Calculated properties

intermetallic Ta2RuPtSn2 in I-42d
functional: r²SCAN
E_form: -0.47 eV/atom

intermetallic TiNiPdSn in F-43m
functional: r²SCAN
E_form: -0.47 eV/atom

intermetallic La3ScMg4 in P4/mmm
functional: r²SCAN
E_form: -0.08 eV/atom

potassium sodium aluminum antimonide (K6Na3AlSb4) in P63/mmc
functional: r2SCAN+rVV10
E_form: -0.60 eV/atom

intermetallic Sc2Pt9Ag in P4/mmm
functional: r²SCAN
E_form: -0.74 eV/atom

Ba4Bi2S in C2/m
functional: r2SCAN+rVV10
E_form: -1.45 eV/atom

SrYGa2 in P4/mmm
functional: r²SCAN
E_form: -0.53 eV/atom

strontium europium neptunium oxide (SrEu2NpO6) in C2/m
functional: r²SCAN
E_form: -3.25 eV/atom